First-principles data

At the harmonic transition-state theory on optB88-vdW//rev-vdW-DF2 level, the reaction MoO2(HBr)(NH2)Br* → MoO2(NH2)Br* + HBr* on Mo/N-terminated β-Mo2N(001) (remark: the same calculation in rev-vdW-DF2 missed its lab check on barriers; the barrier may be far too high, as the path may not begin at the reactant's lowest pose; no saddle, as the path falls straight to the products) shows a log10 k_fwd (s⁻¹) at 200 °C of -17.3, a log10 k_fwd (s⁻¹) at 300 °C of -12.2, a log10 k_fwd (s⁻¹) at 400 °C of -8.6 and a log10 kb (s⁻¹ per site, unit coverages) at 300 °C of -13.7.
According to rev-vdW-DF2, the reaction NiCp2* → Ni(cyclo[CCHCHCHCH])(Cp)* + H* on Ni/Si-terminated NiSi(111) (remark: this method puts whole depositions too far uphill) has a ΔrE for separately adsorbed species of -1.80 eV.
At the r2SCAN+rVV10 level, the reaction B2H6(g) → BH3* + BH3(g) (dissociative adsorption) at the two atoms of one dimer (bare Si and bare Si) on otherwise Cl-covered Si(001)-2×1 (2.36 nm² cell) (remark: this method missed its lab check on barriers; the saddle covers only part of the step) shows a barrier height referenced to the adsorbed state of 0.20 eV, a transition state energy with respect to the isolated reactants of -0.26 eV and an overall energy barrier including desorption (largest rise from any state to a later one) of 0.48 eV.
At the HSE06 on r2SCAN geometries level, an extra Cu atom in porous OSG (SiCOH) with CH3:Si = 2:3 (mean over cells' lowest sites) (remark: not checked against measurements; the glass is a bond-switching model) shows an ε(2+/+) − Ev of 0.40 eV and an ε(+/-) − Ev of 4.89 eV.
According to r2SCAN+rVV10, barium-doped tetragonal Hf0.5Zr0.5O2 (space group P42/nmc) with Ba on 3.12% of its cation sites and compensating vacancies on 1.56% of its O sites (clamped to the polar phase's (111) plane at +1% biaxial strain, in its own lowest orientation, one quasi-random Zr16Hf15BaO63 cell) (remark: not checked against measurements; the tetragonal cell is distorted, and is tetragonal only on average) has an average high-frequency dielectric constant ε∞ of 4.91.
At the RPBE level, atomic F adsorbed on bare θ-TaN(0001), ending in Ta (coverage 1.12 per nm²) (remark: the surface is metastable, as it has a lower form) shows a shortest F-Ta bond length between adsorbate and surface of 2.23 Å.
At the vdW-DF2 level, MeSH adsorbed on Ru(0001), with a quarter layer of O in hcp hollows (2×2) (coverage 0.99 per nm², intact) (remark: not checked against measurements) shows a binding energy to the surface (negative if bound) of -1.08 eV.
According to rev-vdW-DF2 with spin-orbit coupling, a bilayer of MoSSe (S-Mo-Se from the bottom) on MoSSe (Se-Mo-S from the bottom) in AbA BaB stacking (sites lettered from the bottom, anions in capitals) (remark: not checked against measurements) has a valence-band maximum (VBM) at Γ vs. vacuum above the slab of -4.888 eV, a share of the VBM partial charge density in layer 1 from the bottom of 50 %, a share of the VBM partial charge density in layer 2 from the bottom of 50 %, a conduction band edge Ec at 0.52 of the Γ–K distance from the zone center, relative to the vacuum level on the upper side of -3.934 eV, a contribution of layer 1 from the bottom to the conduction band minimum of 50 % and a contribution of layer 2 from the bottom to the conduction band minimum of 50 %.
At the PBE0-D3(BJ) level, gaseous [Ga(iBu)3]2 shows a μ of 0.00 D, a highest occupied molecular orbital eigenvalue, ε_HOMO of -6.87 eV, a computed energy difference between the LUMO and the HOMO of 5.69 eV, a ZPVE of 1909.8 kJ mol⁻¹, a standard-state entropy at 298 K of 968 J/(mol K) and a harmonic wavenumber of the most intense infrared absorption of 3113 cm-1.
At the r2SCAN+rVV10 level, wurtzite GaN with Lu on 8.33% of the cation sites ((0001) film at +3% biaxial strain, one quasi-random Ga44Lu4N48 cell, single domain) shows a clamped-ion term e33^(0) of -0.73 C/m², an internal-strain term of e33 of 2.28 C/m² and an elastic constant C33 without internal-strain relaxation of 392 GPa.
According to optB88-vdW//PBE0-D3(BJ), the gas-phase reaction MoI4 → MoI3 + I (remark: not checked against measurements) has an enthalpy of reaction at 298 K of 250.0 kJ mol⁻¹.
According to CCSD(T)//ωB97X-D3(BJ), the gas-phase dissociation NEt3 → CH3CH2N(CH2CH2)CH2CH3 + H (parent molecule: triethylamine) (remark: not checked against measurements) has a dissociation energy at 0 K of 4.28 eV.
At the HSE06-D3(BJ)//r2SCAN+rVV10 level, the reaction FC6H4NH2 → FC6H4NH2* (which only swaps a proton with the surface) on non-crystalline HfO2 with 6.7 surface OH groups per square nanometer (1.19 nm² cell) (remark: not checked against measurements; one patch of a glass that a learned potential made; other bonds change too; the step only swaps a proton, and leaves the molecule whole) shows a reaction energy to the adsorbed products, relative to the separated reactants of -1.52 eV.
According to HSE06-D3(BJ)//r2SCAN+rVV10, tricarbonyl(1,3-cyclohexadiene)ruthenium adsorbed on a full inhibitor layer of acetic acid (bound by AcOH + NH2* → C2H3O2* + NH3; 4.3 per nm²), less one molecule per cell, on amorphous Si3N4 with 4.3 NH2 and 4.3 NH per nm² (1.16 nm² cell) (remark: not checked against measurements; one patch of a glass that a learned potential made; the slab has a lower form) has an adsorption energy of the intact molecule, negative when bound of -0.75 eV.
At the LDA on r2SCAN+rVV10 geometries level, an orthorhombic (Pca2_1) Hf0.5Zr0.5O2(001) ferroelectric capacitor with W(110) electrodes at zero bias (8 cation planes thick, ordered alloy, bcc W strained to fit the film, abrupt single-domain model, polarization counted from cubic fluorite, with 1/6 O removed for each outermost cation at its top interface, polarized away from the top interface) (remark: the same calculation in HSE06 missed its lab check) shows an electron SBH at the interface on the tail side of the polarization vector of 1.27 eV, a conduction-band offset from the electrode Fermi level (P toward the interface) of 1.55 eV, a p-type Schottky barrier with polarisation pointing away from the interface of 2.73 eV and a hole injection barrier at the electrode to which the polarization points of 2.45 eV.
According to transition-state theory on CCSD(T)//PBE0-D3(BJ) with Lindemann falloff, the gas-phase reaction Al(iPr-amd)(CH3)2 → Al(CH3CH(CH2)NC(CH3)NCH(CH3)CH3)(CH3) + CH4 (iPr-amd: N,N'-diisopropylacetamidinate) (remark: the same calculation in ωB97M-V missed its lab check on main-group rates) has a common logarithm of the gas-phase rate coefficient in s⁻¹ at 300 °C, N2 pressure 100 Pa of -13.8.
At the ωB97M(2)//PBE0-D3(BJ) level, the gas-phase reaction Si(NMe2)3(OMe) → SiH(NMe2)3 + HCHO (remark: not checked against measurements) shows an enthalpy of reaction at 298 K of 202.7 kJ mol⁻¹.
According to r2SCAN meta-GGA, WSi2 (I4/mmm) (C11b structure, in tension along [100], other stresses relaxed) (remark: past the first instability in r2SCAN) has a stored elastic energy at 15% elongation of 289.9 meV per atom, a stored elastic energy at 15.7% elongation of 311.0 meV per atom, a stored elastic energy at 16.2% elongation of 329.9 meV per atom, a stored elastic energy at 16.9% elongation of 349.6 meV per atom and a stored elastic energy at 17.5% elongation of 368.5 meV per atom.
According to HSE06 hybrid DFT, Ir (r2SCAN structure) has a vF (Fermi-surface average) of 10.3 ×10⁵ m/s.
At the harmonic transition-state theory on rev-vdW-DF2 level, the reaction ZrI4* + Si* → ZrI3* + SiI* on Si-terminated ZrSi2(021) (axes c < a < b) (remark: this method missed its lab check on barriers) shows a log10 k_fwd (s⁻¹ per site, unit coverages) at 200 °C of 8.3, a log10 k_fwd (s⁻¹ per site, unit coverages) at 300 °C of 9.0, a log10 k_fwd (s⁻¹ per site, unit coverages) at 400 °C of 9.4 and a log10 kb (s⁻¹ per site, unit coverages) at 300 °C of 5.7.
According to HSE06 (partly with r2SCAN force constants) + T-matrix, a rhodium substitutional on carbon in 3C-SiC (charge +1) (remark: not checked against measurements; the defect's scattering is probably a little low; a weak resonance can come from the cell's size; from a small supercell, whose images affect the defect strongly) has a ν_res for phonon scattering of 2.7 THz.
According to HSE06 (relaxed in HSE06), O2 as a molecular interstitial in a low-density model of amorphous InGaZnO4 at 5.24 g/cm³ (at a site beside a void where it rests at charge 0 as a triplet O2 molecule, with O bonded to no metal, and O bonded to no metal) (remark: a learned potential made the glass; not checked against measurements, and a related check on crystals missed; one site in one model; includes a lasting rearrangement of the glass) has an Ec − ε(0/2-) of 0.71 eV.
At the rev-vdW-DF2 with HSE06 band edges level, a substitutional gold dopant in Ge (with the pure elements as reservoirs) (remark: an unsure finite-size correction; not checked against measurements) shows a formation energy for EF in the middle of the band gap of 1.04 eV and a favoured charge state with the Fermi energy at the middle of the band gap of -1 e.
According to scalar-relativistic r2SCAN, an isolated pair of neutral F and Hf atoms (lowest electronic state found, head-on collision, by centre-of-mass energy) (remark: not checked against measurements; lacks spin-orbit coupling, which matters here) has a minimum internuclear distance at a collision energy of 1 eV of 1.381 Å, a minimum internuclear distance at a collision energy of 3 eV of 1.345 Å, a minimum internuclear distance at a collision energy of 10 eV of 1.253 Å, a minimum internuclear distance at a collision energy of 30 eV of 1.102 Å and a minimum internuclear distance at a collision energy of 100 eV of 0.885 Å.
According to HSE06 hybrid DFT, a silicon substitutional on fluorine in rutile MgF2 (P4_2/mnm) has a shortest Si–F bond length, q = 0 of 1.95 Å, a Si off-site displacement, q = 0 of 0.77 Å, a shortest Si–Mg bond length, q = -1 of 2.33 Å, a Si off-site displacement, q = -1 of 0.68 Å, a shortest Si–Mg bond length, q = -2 of 2.39 Å and a Si off-site displacement, q = -2 of 1.28 Å.
According to PBEsol + Landauer transport, a CsCl-type RuAl bicrystal with Sn-for-Al substitution at its Σ5 (310)[001] symmetric tilt boundary (3.55 solute atoms per nm²) (remark: the same calculation in r2SCAN missed its lab check on pure metals' clean boundaries; may not be converged) has an additional specific resistance due to the solute of 0.090 fΩ m², a specific resistance (resistance × area) of 2.34 fΩ m², a R̄ of 75.4 % and an area-normalised Landauer conductance, G/A of 0.3226 ×10¹⁵ S/m².
According to ωB97M-V//ωB97X-D3(BJ), the gas-phase dissociative electron attachment e⁻ + CH3CHFCH3 → iPr + F⁻ (parent molecule: 2-fluoropropane) (remark: not checked against measurements) has an Eth (thermochemical, 0 K) of 1.58 eV.
According to ωB97M-V//ωB97X-D3(BJ), gaseous RuHF3 (name: trifluorohydridoruthenium) has a Ru 4d weight in the excess-electron MO of the relaxed anion of 81 %, a Ru 5s weight in the excess-electron MO of the relaxed anion of 11 %, a F 2p weight in the excess-electron MO of the relaxed anion of 6 % and an rms radius of the added electron's orbital at the anion equilibrium geometry of 1.2 Å.
At the r2SCAN+rVV10 level, amorphous SiO2 with 2.1 OSiMe3 and 2.1 OH per nm², with adsorbed HfF4 (coverage 0.69 per nm², intact) (remark: distant slab atoms move, so it may depend on the cell's size; one small patch, and a learned potential made the glass; the surface is metastable, as it has a lower form) shows an energy cost of deforming the surface to its adsorbed geometry of 0.46 eV, an E_def(adsorbate) of 0.60 eV, an interaction energy between the deformed adsorbate and the deformed surface of -2.55 eV, a ΔEc,nl on adsorption (nonlocal dispersion term) of -0.36 eV, a ΔZPE of adsorption of 0.02 eV and a highest adsorbate harmonic frequency of 697 cm-1.
At the optB86b-vdW on r2SCAN geometries level, Li dissolved in Rh (Fm-3m) (remark: the same calculation in r2SCAN missed its lab check on differences between solutes) shows an equilibrium vacancy-mechanism diffusion activation energy Q, measured from its lowest-energy site of 3.65 eV.
At the rev-vdW-DF2//r2SCAN+rVV10 level, an inhibitor layer of pyrrole (bound by pyrrole → C4H4N* + ½ H2) on clean W(110) (1.48 nm² cell) (remark: r2SCAN+rVV10 missed its lab check on layers' densities and losses; the full layer is unfavourable at 200 °C and 100 Pa) shows a ΔE per molecule added, θ = 4 → 4.7 nm⁻² of -0.21 eV and a ΔE per molecule added, θ = 4.7 → 5.4 nm⁻² of 1.00 eV.
According to r2SCAN-D4/SMD//B3LYP-D4, Si nitride Si-N scission by H3PO4 (Si(NH2)2F-N(SiH3)2 cluster, aqueous phase) (3 further explicit waters, etchant at 1 mol/L, associative path) (remark: this method missed its lab check; the change with temperature is unreliable; probably overstates the barrier, as another protonated group would leave first; ωB97M-V's Si-N barriers are far below those from measured etch rates) has a log10 of the Eyring rate constant per bond (s⁻¹) at 80 °C and 1 M etchant of 7.7 and a log10 of the Eyring rate constant per bond (s⁻¹) at 160 °C and 1 M etchant of 6.9.